Calculated properties

With PBEsol+DMFT, we obtain for Co1 Fe7 (Fm-3m, no. 225) a largest long-lived d-shell local moment in the paramagnetic state of 1.638 Bohr magnetons, a largest instantaneous d-shell magnetic moment of 2.340 Bohr magnetons and a quasiparticle mass renormalisation of 3.744.
Calculations on As1 P1 Sn1 Zn1 (I2_12_12_1, no. 24) ([100] axis strained uniaxially by +2.4%) with OFR2 yield a me* of 0.04 m₀.
With PBEsol, we obtain for a two-dimensional structure of As1 O6 Sb1 U1 (remark: doubtful) a VBM depth below vacuum of 6.31 eV.
Calculations on KCaPO4 (P21/c) with r²SCAN yield a V/N of 16.8 Å^3/atom.
Calculations on Cd1 S3 Sn2 (Cmmm, no. 65) (atomic ordering with Cmmm symmetry) with r2SCAN+D3(BJ) yield a V/N of 22.6 Å^3/atom.
With PBEsol, we obtain for Fe2 Hf1 Pd9 (P4/mmm, no. 123) (+2% biaxial (110) strain at constant perpendicular cell length) a mean density of states in a window of roughly ±0.4 eV centred on EF of 0.860 states/eV per atom, a spin polarization near the Fermi level of -35.60 %, a maximum local spin moment of 3.432 Bohr magnetons, a strain energy per atom of 15.50 meV atom⁻¹ and an average in-plane stress (tensile positive) of 8.127 GPa.
With PBEsol+DMFT, we obtain for Hf2 Ni3 Pt3 (Pmmm, no. 47) a largest long-lived d-shell local moment in the paramagnetic state of 0.030 Bohr magnetons, a largest instantaneous d-shell magnetic moment of 1.012 Bohr magnetons and a quasiparticle mass renormalisation of 1.159.
Calculations on ordered MgS0.5Se0.25Te0.25 (P-4m2, no. 115) with HLE17 yield a hole eff. mass (directional harmonic avg.) of 0.829 m₀.